Simulation summary

* monoclinic ZrS$_3$ (P2$_1$/m, #11), two-dimensional crystal, layer count 2: CHGNet 0.3.0+D3(BJ) (machine-learned potential) energy of cleavage 0.45 J/m²
* monoclinic MnCoNiSe$_3$ (P2$_1$/m, #11), two-dimensional crystal, layer count 2: rVV10 (remark: doubtful) energy of cleavage 0.52 J/m²
* Ba2NiSi3 (P-62m), Ge substituting for Si (site 1 of 2), 1 in 18: DFT (r2SCAN) energy of substitution -0.10 eV
* LiNbO3-type ZnTiO3 (R3c): vdW-DF-C09 calculated largest gap near E$_F$ 2.959 eV, calculated highest occupied to lowest unoccupied eigenvalue gap 2.959 eV; vs measured: ZnTiO3 (R-3): band gap 3.06 eV